Simulation summary

reaction Ni(tmeda)Cl2* → NiCl2* + tmeda* on Ni/Si-terminated NiSi(010) (axes b < a < c), tmeda: tetramethylethylenediamine
functional: rev-vdW-DF2
remark: the surface itself rearranges; it probably has a faster way to split; further bonds break past the saddle
Ni-N separation at the saddle point for the dissociating bond: 3.16 Å
magnitude of the imaginary vibrational wavenumber at the saddle point, slab kept rigid: 59 cm-1
net Bader charge of the adsorbate at the transition state: -0.79 e
ZPE difference between transition state and initial state: -0.11 eV